Task: estimate the PBEsol at r²SCAN's lattice result for a pair made of a gallium substitutional on hafnium and a nitrogen substitutional on oxygen in ordered Hf₀.₅Zr₀.₅O₂ in #7 (polar ortho. phase, Hf and Zr (001) planes stacked alternately, O site of coordination number 3, net charge +1, C1 defect symmetry).
Answer: bond length r(N–O) in the defect centre 1.377 Å